{"formula": "hexagonal lanthanum sesquioxide", "sg": "P-3m1", "case": "vacancy-Hf pair (Va_O–Hf_La), charge -2, spin 3/2, on the O site with 4 La at a mean 2.39 Å, about C3v symmetry, nucleus: La with 7 O at 2.36 to 2.80 Å, 3.69 Å from the atom with the most spin", "xc": "DD-PBE0 on HSE06 geometries", "remark": "the ground state is unsure", "net spin on the atom (in its Voronoi cell) [electrons]": 0.149}
{"formula": "zinc-blende indium monophosphide", "case": "H-N pair (H_i–N_P), charge 0, spin 1/2, about C3v symmetry, nucleus: P with 4 In at 2.56 to 2.57 Å, 8.77 Å from the atom with the most spin, mean of 6 alike", "xc": "r2SCAN on HSE06 geometries", "net spin on the atom (in its Voronoi cell) [electrons]": 0.002}
{"formula": "sinoite (disilicon dinitride oxide)", "case": "P-B pair (P_Si–B_Si), charge -1, spin 1/2, about C1 symmetry, nucleus: P with 1 O at 1.65 Å and 3 N at 1.68 to 1.74 Å, part of the defect and with the most spin", "xc": "PBEsol on HSE06 geometries", "remark": "this charge is never the stable one", "net spin on the atom (in its Voronoi cell) [electrons]": 0.385}
{"formula": "ferroelectric orthorhombic hafnium(IV) oxide", "case": "H-Mg pair (H_i–Mg_Hf), charge 0, spin 1/2, about C1 symmetry, nucleus: Hf with 7 O at 2.02 to 2.27 Å, 2.27 Å from the atom with the most spin", "xc": "DD-PBE0 on HSE06 geometries", "remark": "this charge is never the stable one; the electron may be partly the host's own", "net spin on the atom (in its Voronoi cell) [electrons]": -0.011}